Simulation summary

* R-3m RbErS2(10-14)/R3m InGaZnO4(11-20) stack: r2SCAN+rVV10 with HSE06 band edges (remark: 4f levels left out) valence band lineup (RbErS2 measured from InGaZnO4) 1.08 eV, conduction band lineup (RbErS2 measured from InGaZnO4) 1.25 eV
* P-31m CdAs2O6(10-10)/Fm-3m ZrO2(110) stack: r2SCAN+rVV10 with HSE06 band edges valence band lineup (CdAs2O6 measured from ZrO2) -0.91 eV, conduction band lineup (CdAs2O6 measured from ZrO2) -1.68 eV